Simulation summary

## MoNi14Pt in Amm2
r2SCAN results
plasma frequency: 3.16 eV
rms Fermi velocity: 2.01 ×10⁵ m/s
resistivity times mean free path: 12.2 ×10⁻¹⁶ Ω m²
lowest plasma frequency: 2.26 eV
highest plasma frequency: 3.62 eV
resistivity times mean free path along best axis: 9.26 ×10⁻¹⁶ Ω m²

## La3Pt4Zn4 in Immm
r2SCAN results
plasma frequency: 3.60 eV
rms Fermi velocity: 4.59 ×10⁵ m/s
resistivity times mean free path: 18.4 ×10⁻¹⁶ Ω m²
lowest plasma frequency: 2.75 eV
highest plasma frequency: 4.33 eV
resistivity times mean free path along best axis: 13.3 ×10⁻¹⁶ Ω m²

## Ba2InN in Cmcm
r2SCAN+rVV10 results
plasma frequency: 2.13 eV
rms Fermi velocity: 3.57 ×10⁵ m/s
resistivity times mean free path: 44.1 ×10⁻¹⁶ Ω m²
lowest plasma frequency: 1.37 eV
highest plasma frequency: 3.10 eV
resistivity times mean free path along best axis: 24.2 ×10⁻¹⁶ Ω m²

## Mg7Y2 in Cmcm
r2SCAN results
plasma frequency: 3.03 eV
rms Fermi velocity: 3.94 ×10⁵ m/s
resistivity times mean free path: 22.9 ×10⁻¹⁶ Ω m²
lowest plasma frequency: 2.86 eV
highest plasma frequency: 3.16 eV
resistivity times mean free path along best axis: 22.7 ×10⁻¹⁶ Ω m²